Compound; Case; Functional; Energy relative to the unstrained cell [meV/atom]; Mean in-plane stress, positive in tension [N/m]
HfSeO; sheet, +1% biaxial strain in its plane; CHGNet 0.3.0+D3(BJ) (machine-learned potential); 2.605; 1.155